Computed values

optB86b-vdW predicts that a 5-layer stack of MoS2 in AbA BaB AcA BaB AbA stacking (sites lettered from the bottom, anions in capitals) (remark: not checked against measurements) has a change in average atomic-site electrostatic potential from layer 1 to layer 2 (numbered from the bottom up) of 7.8 mV, a change in average atomic-site electrostatic potential from layer 2 to layer 3 (numbered from the bottom up) of -56.1 mV, a change in average atomic-site electrostatic potential from layer 3 to layer 4 (numbered from the bottom up) of 56.1 mV and a change in average atomic-site electrostatic potential from layer 4 to layer 5 (numbered from the bottom up) of -7.8 mV.

ωB97M-V//r²SCAN+rVV10 predicts that the reaction [C2H3O2]* + Hf(OiPr)4 → OiPr* + [C2H3O2]Hf(OiPr)3 (Hf(OiPr)4 = tetraisopropoxohafnium) at a full inhibitor layer of acetic acid (bound by AcOH + OH* → C2H3O2* + H2O; 3.4 per nm²), less one molecule per cell, on amorphous SiO$_{2}$ with 4.1 OH per 100 Å² of surface (cell footprint 1.45 nm²) (remark: not checked against measurements; an unconfirmed saddle; one patch of a glass that a learned potential made; the slab has a lower form) has a transition-state energy referenced to the reactants at infinite separation of -1.06 eV and a reaction barrier from the adsorbed state of 0.84 eV.

LDA on r²SCAN+rVV10 geometries gives an m-Hf$_{0.5}$Zr$_{0.5}$O$_{2}$ (010) slab in vacuum (P21/c, 6 cation layers) (alternately stacked Hf and Zr planes, NH replacing O at a coverage of 2 per 27 Å² cell on each face) (remark: not checked against measurements; sensitive to the arrangement of H) a magnitude of the vacuum-level step across the film of 0.01 eV.

PBE0-D3(BJ)//ωB97X-D3(BJ) predicts that the gas-phase ion-pair formation e⁻ + Ru(allyl)I → RuI⁻ + allyl⁺ + e⁻ (remark: not checked against measurements) has a 0 K thermochemical limit for the reaction of 9.76 eV.